DFT results

Within r2SCAN+rVV10, Cd32Be7AuTe40 [I-4] is found to have a modulus of rigidity (G) of 14 GPa and an elastic modulus (E) of 39 GPa.